Simulation summary

A Ga atom (bonded to 5 O; to 4 O without the defect; 2.69 Å from the defect) at an O vacancy (charge 0; the missing O was bonded to 1 Ga and 2 Zn; nearest metals Ga at 1.5 Å, Zn at 1.7 Å, Zn at 1.9 Å, Ga at 2.7 Å and Ga at 2.7 Å) in a-InGaZnO4 (cooling rate 270 K/ps) was studied in DFT (r2SCAN) (remark: not checked against measurements; a learned potential made the glass; includes a lasting rearrangement of the glass; with the core hole its sign may differ), where its Ga 1s BE shift (initial state only) vs. mean Ga BE of the defect-free film equals 0.13 eV and its Ga 1s binding energy shift without final-state effects, relative to the same atom in the absence of the defect equals 0.00 eV.